DFT results

formula  symmetry  case  method  remark  computed energy gap [eV]
Ti₃Fe₂Pd  P4/mmm  (110) facet, film thickness 10.1 Å  HSE06 hybrid DFT  -  0.00
BaSrIn  F4̄3m  (110) facet, film thickness 14.4 Å  HSE03  -  0.00
delta-Ni₂Al₃  P3̄m1  -  TPSS  -  0.00
MnPdNiGa  I4̄m2  -  HISS  -  0.00
MgCe₂Ni₂  P4/mbm  (100) facet, film thickness 3.7 Å  DFT (PBEsol)  -  0.00
Na₂MgSnSe₄  I4̄  (100) facet, film thickness 13.8 Å  HSE06 hybrid DFT  -  2.61
Au₅BiS₄  P1̄  -  OFR2  doubtful: the gap is so narrow that the bands may be crossed or inverted  0.07
TiPdGe  P6₃mc  (112̄0) facet, film thickness 8.4 Å  r²SCAN+rVV10  -  0.00
YIr₃AlB  P6₃/mmc  -  DFT-LDA  -  0.00
okayamalite (Ca₂B₂SiO₇)  -  -  HSE06 hybrid DFT  -  7.68
Ta₂W  -  (001) thin film, roughly 10 Å in thickness, outermost Ta sites occupied by V  HSE06 hybrid DFT  -  0.00
Au₄InSi  P1̄  -  HSE06 hybrid DFT  -  0.00